Al2SiTe (No. 122), point defect Ce_Al, in the growth environment that most promotes this defect | r2SCAN+rVV10 with HSE06 band edges | formation energy (EF = Eg/2) 3.20 eV